Computed values

## CsScCdBr<sub>6</sub> (P312, no. 149)
r2SCAN meta-GGA results
remark: without LO-TO splitting
highest phonon wavenumber at q = 0 (without LO–TO splitting): 253 1/cm

## hexagonal GeSb<sub>4</sub>Te<sub>7</sub> (P-3m1, no. 164), uniaxial strain ε = +0.8% along [1-100]
rVV10 results
remark: without LO-TO splitting
highest phonon wavenumber at q = 0 (without LO–TO splitting): 158 1/cm

## CsCdP (P6<sub>3</sub>/mmc, no. 194)
PBEsol+D3(BJ) results
remark: without LO-TO splitting
highest phonon wavenumber at q = 0 (without LO–TO splitting): 288 1/cm

## AgSbF<sub>6</sub> (R-3, no. 148)
BLYP results
remark: without LO-TO splitting
highest phonon wavenumber at q = 0 (without LO–TO splitting): 550 1/cm

## B2 NiAl (Pm-3m), +1% uniaxial strain along [110]
PET-MAD-S 1.6 (machine-learned potential) results
remark: without LO-TO splitting
highest phonon wavenumber at q = 0 (without LO–TO splitting): 306 1/cm

## BaAg2TiF8 (P2/m), -1.5% biaxial strain in the (100) plane
DFT (PBEsol) results
remark: without LO-TO splitting
highest phonon wavenumber at q = 0 (without LO–TO splitting): 577 1/cm

## Hf<sub>3</sub>Ni (P4/mmm, no. 123)
MACE-MPA-0 (machine-learned potential) results
remark: without LO-TO splitting
highest phonon wavenumber at q = 0 (without LO–TO splitting): 116 1/cm

## bilayer nickelate La<sub>3</sub>Ni<sub>2</sub>O<sub>6</sub>
DFT (PBEsol) results
remark: without LO-TO splitting
highest phonon wavenumber at q = 0 (without LO–TO splitting): 491 1/cm

## AcAgOS (P4/nmm, no. 129)
CAM-B3LYP results
remark: without LO-TO splitting
highest phonon wavenumber at q = 0 (without LO–TO splitting): 460 1/cm

## Ga2Al3As4Bi (R3m)
DFT (PBEsol) results
remark: without LO-TO splitting
highest phonon wavenumber at q = 0 (without LO–TO splitting): 364 1/cm

## La<sub>4</sub>AlGa<sub>3</sub> (Cm, no. 8), -2% (001) biaxial strain
r2SCAN meta-GGA results
remark: without LO-TO splitting
highest phonon wavenumber at q = 0 (without LO–TO splitting): 288 1/cm

## Pb<sub>5</sub>SeTe<sub>4</sub> (C2/m, no. 12)
DFT (PBEsol) results
remark: without LO-TO splitting
highest phonon wavenumber at q = 0 (without LO–TO splitting): 115 1/cm